Computed values

Au2HfAl [Fm-3m], (110) surface | BEEF-vdW, on RPBE's structures | E_ads(H) from BEEF-vdW -0.20 eV | CO adsorption energy (BEEF-vdW) -1.54 eV | difference in adsorption energies (H minus CO) at the BEEF-vdW level 1.33 eV
hexagonal N3W2 | r2SCAN+rVV10 | mean atomic volume 11.1 A^3/atom